Calculated properties

| formula | space group | case | functional | result |
|---|---|---|---|---|
| Pb3Sn2S5 | C2/m | - | HSE06 | computed smallest valence-to-conduction band gap at the same k-point 0.292 eV |
| WMoN2 | P3m1 | - | PET-OMAD-S (machine-learned potential) | modulus of rigidity (Hill average) 205.8 GPa; Hill Young's modulus EH 518.4 GPa; ω_max(Γ) of the simulation cell 632.0 cm^-1; energy relative to the P-6m2 ordering with 12% unlike pairs -2.298 meV/atom |
| Sr2ZrHfO6 | Amm2 | at 6 GPa | AM05 | electron effective mass 0.52 mₑ |
| Sr2MgSn2O7 | P-42_1m | - | r²SCAN | average volume per atom 16.6 A^3/atom |